DFT results

CuPd2Mn in Fm-3m, no. 225 | r2SCAN | volume dependence of the magnetic moment, ∂ln m/∂ln V 0.17 | bulk modulus 155 GPa
Au4TaTi in P4/mmm, no. 123 | r2SCAN | volume dependence of the magnetic moment, ∂ln m/∂ln V 1.34 | bulk modulus 162 GPa
Bi3Eu4 in I-43d, no. 220 | r2SCAN+rVV10 | volume dependence of the magnetic moment, ∂ln m/∂ln V 0.03 | bulk modulus 40.1 GPa
Cr7V in I4/mmm, no. 139 | r2SCAN | volume dependence of the magnetic moment, ∂ln m/∂ln V 1.71 | bulk modulus 116 GPa
AuFeMn2N in P4/mmm, no. 123 | r2SCAN | volume dependence of the magnetic moment, ∂ln m/∂ln V 0.54 | bulk modulus 161 GPa
Rh4MnY2Ge3 in P-4m2, no. 115 | r2SCAN | volume dependence of the magnetic moment, ∂ln m/∂ln V 0.56 | bulk modulus 146 GPa
LaY3 in P63/mmc | r2SCAN | volume dependence of the magnetic moment, ∂ln m/∂ln V 0.66 | bulk modulus 35.7 GPa
NiMn3Sc2 in C2/m, no. 12 | r2SCAN | volume dependence of the magnetic moment, ∂ln m/∂ln V 1.10 | bulk modulus 76.9 GPa
TiCr2Se6 in C2/m, no. 12 | r2SCAN+rVV10 | volume dependence of the magnetic moment, ∂ln m/∂ln V 0.37 | bulk modulus 36.8 GPa
EuAuAs in P63/mmc | r2SCAN | volume dependence of the magnetic moment, ∂ln m/∂ln V 0.03 | bulk modulus 62.4 GPa
Au5Ag2Mn in I4/mmm, no. 139 | r2SCAN | volume dependence of the magnetic moment, ∂ln m/∂ln V 0.24 | bulk modulus 133 GPa
IrCr3N in Pm-3m, no. 221 | r2SCAN | volume dependence of the magnetic moment, ∂ln m/∂ln V 1.81 | bulk modulus 197 GPa
Cr3MnPt12 in P4/mmm | r2SCAN | volume dependence of the magnetic moment, ∂ln m/∂ln V 0.62 | bulk modulus 234 GPa
GaMn6V5 in Immm, no. 71 | r2SCAN | volume dependence of the magnetic moment, ∂ln m/∂ln V 1.74 | bulk modulus 83.9 GPa
AuPtPd6 in P4/mmm, no. 123 | r2SCAN | volume dependence of the magnetic moment, ∂ln m/∂ln V 1.16 | bulk modulus 188 GPa
NbNi12Sb3 in P4/mmm | r2SCAN | volume dependence of the magnetic moment, ∂ln m/∂ln V 5.03 | bulk modulus 191 GPa
Pt3CoSc4 in Pmmm, no. 47 | r2SCAN | volume dependence of the magnetic moment, ∂ln m/∂ln V 0.93 | bulk modulus 138 GPa
Fe3Ni2Pt4 in C2/m | r2SCAN | volume dependence of the magnetic moment, ∂ln m/∂ln V 0.44 | bulk modulus 217 GPa
Pt3Pd3Mn in R-3, no. 148 | r2SCAN | volume dependence of the magnetic moment, ∂ln m/∂ln V 0.36 | bulk modulus 204 GPa
CrHf2Si2 in P4/mbm, no. 127 | r2SCAN | volume dependence of the magnetic moment, ∂ln m/∂ln V 1.63 | bulk modulus 146 GPa
CoNb2Ge in P21/m, no. 11 | r2SCAN | volume dependence of the magnetic moment, ∂ln m/∂ln V 4.61 | bulk modulus 177 GPa
Zn5Co2Zr4 in P2/m, no. 10 | r2SCAN | volume dependence of the magnetic moment, ∂ln m/∂ln V 2.47 | bulk modulus 104 GPa
Rb4LiZn3F12 in Im-3m | r2SCAN | volume dependence of the magnetic moment, ∂ln m/∂ln V 0.08 | bulk modulus 61.3 GPa
CaBa2 in R-3m, no. 166 | r2SCAN | volume dependence of the magnetic moment, ∂ln m/∂ln V 0.63 | bulk modulus 9.7 GPa